Simulation summary

According to HSE06 hybrid DFT, a complex of substitutional N on the O site and substitutional Si on the Al site in sapphire (Al2O3) (charge -1, spin 1/2, about C1 symmetry, nucleus: O with 3 Al at 1.77 to 1.89 Å, 2.49 Å from the atom with the most spin) (remark: this charge is never the stable one) has a p-orbital spin population in the atom's PAW sphere of 0.057 electrons. According to r2SCAN meta-GGA, Sn impurity at the (11-24) symmetric tilt boundary with [1-100] tilt axis in hexagonal close-packed Ru (solute on the Ru site 1.8 Å away from the interface plane, boundary area of 0.65 nm² per solute atom) (remark: this method missed its lab check) has an energy of the segregated solute minus that of the solute on a substitutional site in bulk Ru of -0.59 eV.